Q: What does WC give for tantalum monohydride in Cccm?
A: The mean density of states in a window of roughly ±0.2 eV centred on EF is 0.246 states/eV per atom and the mean Fermi speed is 6.391 10⁵ m/s.

Q: What does PET-OMat-S (machine-learned potential) give for CuCo5 in P-62m?
A: The lowest Γ-point phonon frequency excluding acoustic modes (imaginary reported as negative) is 144.1 cm^-1.

Q: What does DFT-HSE06 give for Cd4 Mg1 S5 in R3m?
A: The ΔHf is -0.94 eV/atom.

Q: What does DFT-HSE06 give for As3 Be2 P1 Sn2 in C2 (-1.5% isotropic strain within the (001) plane)?
A: The lattice parameter a is 12.26 Å, the unit cell dimension b is 5.466 Å, the lattice constant c is 5.589 Å, the D_calc is 5.044 g/cm3, the average nearest-neighbor distance is 2.287 Å and the shortest Be–neighbor distance in the first coordination shell is 2.163 Å.

Q: What does DFT-r2SCAN give for Cu1 Fe1 Ni3 Pt1 in P4mm?
A: The cell volume per atom is 11.9 Å3/atom.

Task: estimate the DFT-PBEsol result for C2 Si1 Ti1 in R3m (remark: without LO-TO splitting).
Answer: top zone-centre optical mode 755 cm^-1

Task: estimate the MGGAC result for Al5 As4 Sb1 in R3m.
Answer: computed electronic band gap 1.36 eV

Q: What does DFT-r2SCAN give for In1 P1 S3 Se1 in P1?
A: The ΔHf is -0.48 eV/atom.

Q: What does DFT-PBEsol give for C1 Ta1 Ti1 in Pmmn (remark: without LO-TO splitting)?
A: The top zone-centre optical mode is 673 cm^-1.

Q: What does DFT-PBEsol give for Ag2 Hg1 S2 Se1 Sn1 Te1 in P1?
A: The cell volume per atom is 26.7 Å3/atom.

Task: estimate the DFT-HSE06 result for Sr6S5Se in C2/m.
Answer: computed electronic band gap 3.30 eV

Q: What does WC give for Ir5 Ru1 in Cmmm (+2% isotropic strain within the (001) plane)?
A: The mean density of states in a window of roughly ±0.2 eV centred on EF is 0.917 states/eV per atom.

Task: estimate the r2SCAN+D3(BJ) result for zinc-blende gallium antimonide in F-43m (at a pressure of 3 GPa).
Answer: computed electronic band gap 0.82 eV
Experimentally, GaSb (F-43m) at ambient pressure has a band gap of 0.67 eV (298 K).

Task: estimate the HISS result for Mg6Zn2N in Fm-3m.
Answer: mean density of states in a window of roughly ±0.2 eV centred on EF 0.281 states/eV per atom

Q: What does DFT-PBEsol give for Bi1 Nb1 Os1 in F-43m (keeping the NbOsSb lattice) (remark: without LO-TO splitting)?
A: The top zone-centre optical mode is 203 cm^-1.

Q: What does DFT-PBEsol give for In3 La1 Ti2 in P4/mmm?
A: The ΔHf is -0.23 eV/atom.